DFT results

* AlAg<sub>2</sub>Ir<sub>2</sub>As in P4mm, #99: PET-OMAD-S (machine-learned potential) E<sub>form</sub> -0.12 eV per atom
* InFe<sub>2</sub>Sb in P-6m2, #187: GGA-PBE magnetic moment 0.98 μ_B/atom
* Ti<sub>2</sub>SrBaO<sub>6</sub> in P4/mmm, #123, uniaxially strained by -1.2% along [100]: r²SCAN unit cell dimension c 3.960 angstrom, volumetric mass density 5.645 g cm⁻³, mean nearest-neighbour (NN) spacing 2.129 angstrom, min. Ba–1NN distance 2.762 angstrom, longest Ba bond length in the first coordination shell 2.812 angstrom, strain averaged over the two transverse directions 0.280 %
* cubic Laves phase Zn<sub>2</sub>Hf: r²SCAN Poisson's ratio ν<sub>H</sub> in the Hill approximation 0.267, v<sub>L</sub> (polycrystal) 4.470 km s⁻¹, polycrystalline shear wave velocity 2.519 km s⁻¹, Debye temperature (elastic) 330.5 K [observed: Debye temperature = 289 K (cubic Laves, MgCu2 type, calorimetric, low-temperature heat capacity)]